3C-GaP, gold atom occupying a gallium lattice site (Au_Ga), charge -1, spin 1/2, about Cs symmetry, nucleus: Au with 4 P at 2.40 to 2.42 Å, part of the defect, 2.42 Å from the atom with the most spin | PBEsol on HSE06 geometries (remark: transition-metal guests' couplings missed their lab check; the orbital term is left out, and may be large) | ¹⁹⁷Au isotropic hyperfine coupling constant: -17.5 MHz | ¹⁹⁷Au hyperfine anisotropy parameter (A_∥ − a_iso)/2: 11.6 MHz
diamond cubic Si, interstitial sodium atom paired with substitutional gold (Na_i–Au_Si), charge -1, spin 1/2, about C1 symmetry, nucleus: Au with 4 Si at 2.33 to 2.50 Å and 1 Na at 2.57 Å, part of the defect, 2.5 Å from the atom with the most spin | DD-PBE0 on HSE06 geometries (remark: transition-metal guests' couplings missed their lab check; the orbital term is left out, and may be large) | ¹⁹⁷Au isotropic hyperfine coupling constant: -11.6 MHz | ¹⁹⁷Au hyperfine anisotropy parameter (A_∥ − a_iso)/2: 15.7 MHz